crystal, space group, case, method, remark, result
Nb₃B₂, P4/mbm, -, r²SCAN, -, volume 12.7 Å³ per atom
hexagonal close-packed Y(101̄0) surface, -, 12.5 Å slab, r²SCAN, -, density of states within about 0.2 eV of the Fermi level 1.742 states/eV per atom
Sb₂SeTe₂, -, "neutral Te antisite on the Se site in a sheet, 35-site supercell, all Δμ = 0 relative to the elemental phases", r²SCAN, doubtful: it includes the strain energy of another functional's geometry, formation energy 0.18 eV
ordered Zn₀.₁₂₅Cd₀.₈₇₅Te, P3m1, -, MACE-MPA-0 (machine-learned potential), -, transverse speed of sound in a polycrystal 1.524 km/s; elastic Debye temperature 154.4 K